DFT results

1. NiAs-type lanthanum monoiodide: PBEsol + Boltzmann transport with electron-phonon scattering (remark: the same calculation in r2SCAN missed its lab check; the structure isn't fully relaxed; without dispersion, so weakly bound layers or chains may lie too far apart) ρ_a(295 K), phonon-limited 20.1 μΩ-cm, ρ_c(295 K), phonon-limited 59.9 μΩ-cm, phonon-limited resistivity 3/Tr(σ) at 295 K 25.8 μΩ-cm, phonon-limited electron mean free path at 295 K, calculated as ρλ divided by the phonon-limited resistivity 9.50 nm
2. vanadium [Im-3m, no. 229]: PBEsol + Boltzmann transport (remark: the phonons aren't converged; the mean free path is too short for Boltzmann transport to be reliable) resistivity due to electron-phonon scattering at 295 K 23.0 μΩ-cm, resistivity due to electron-phonon scattering at 373 K 29.5 μΩ-cm, resistivity due to electron-phonon scattering at 673 K 52.5 μΩ-cm
3. hexagonal magnesium diboride: RPBE + Boltzmann transport with electron-phonon scattering (remark: the same calculation in r2SCAN missed its lab check) ρ_a(295 K), phonon-limited 6.69 μΩ-cm, ρ_c(295 K), phonon-limited 6.29 μΩ-cm, phonon-limited resistivity 3/Tr(σ) at 295 K 6.55 μΩ-cm, phonon-limited electron mean free path at 295 K, calculated as ρλ divided by the phonon-limited resistivity 14.5 nm
4. B2 IrAl [Pm-3m, no. 221]: RPBE + Boltzmann transport with electron-phonon scattering (remark: the same calculation in r2SCAN missed its lab check) resistivity due to electron-phonon scattering at 295 K 3.64 μΩ-cm, phonon-limited electron mean free path at 295 K, calculated as ρλ divided by the phonon-limited resistivity 62.8 nm
5. CsCl-type TiRu: RPBE + Boltzmann transport with electron-phonon scattering (remark: the same calculation in r2SCAN missed its lab check) resistivity due to electron-phonon scattering at 295 K 5.78 μΩ-cm, phonon-limited electron mean free path at 295 K, calculated as ρλ divided by the phonon-limited resistivity 28.2 nm
6. In [I4/mmm]: r²SCAN + spin-orbit coupling + Boltzmann transport ρ_a(295 K), phonon-limited 10.3 μΩ-cm, ρ_c(295 K), phonon-limited 11.1 μΩ-cm, average electrical resistivity over crystal directions at 295 K, phonon scattering only 10.5 μΩ-cm
7. Al2Ti [Cmmm, no. 65], a < b setting: PBEsol + Boltzmann transport (remark: the same calculation in r2SCAN missed its lab check) ρ_a(295 K), phonon-limited 13.5 μΩ-cm, b-axis phonon-limited resistivity at 295 K 19.1 μΩ-cm, ρ_c(295 K), phonon-limited 23.9 μΩ-cm, average electrical resistivity over crystal directions at 295 K, phonon scattering only 17.9 μΩ-cm
8. L10 TiGa [P4/mmm, no. 123]: RPBE + Boltzmann transport with electron-phonon scattering (remark: the same calculation in r2SCAN missed its lab check) ρ_a(295 K), phonon-limited 13.9 μΩ-cm, ρ_c(295 K), phonon-limited 31.0 μΩ-cm, phonon-limited resistivity 3/Tr(σ) at 295 K 17.0 μΩ-cm, phonon-limited electron mean free path at 295 K, calculated as ρλ divided by the phonon-limited resistivity 5.60 nm
9. L12 Pt3In [Pm-3m, no. 221]: r²SCAN + Boltzmann transport with electron-phonon scattering (remark: this method missed its lab check) resistivity due to electron-phonon scattering at 295 K 21.4 μΩ-cm, phonon-limited electron mean free path at 295 K, calculated as ρλ divided by the phonon-limited resistivity 4.54 nm
10. CrB-type niobium monoboride: PBEsol + Boltzmann transport (remark: the same calculation in r2SCAN missed its lab check) ρ_a(295 K), phonon-limited 11.4 μΩ-cm, b-axis phonon-limited resistivity at 295 K 8.03 μΩ-cm, ρ_c(295 K), phonon-limited 7.52 μΩ-cm, average electrical resistivity over crystal directions at 295 K, phonon scattering only 8.68 μΩ-cm
11. MoPt [Pmma, no. 51]: PBEsol + Boltzmann transport (remark: the same calculation in r2SCAN missed its lab check) ρ_a(295 K), phonon-limited 17.8 μΩ-cm, b-axis phonon-limited resistivity at 295 K 16.1 μΩ-cm, ρ_c(295 K), phonon-limited 35.8 μΩ-cm, average electrical resistivity over crystal directions at 295 K, phonon scattering only 20.5 μΩ-cm
12. AuAl [P21/m]: RPBE + Boltzmann transport (remark: the same calculation in r2SCAN missed its lab check) ρ_xx at 295 K (phonon-limited, along a) 18.7 μΩ-cm, electron–phonon-limited resistivity ρ_yy(295 K) along b 14.7 μΩ-cm, phonon-limited ρ_zz at T = 295 K 8.23 μΩ-cm, ρ_xz at 295 K (phonon-limited) 0.947 μΩ-cm, average electrical resistivity over crystal directions at 295 K, phonon scattering only 12.3 μΩ-cm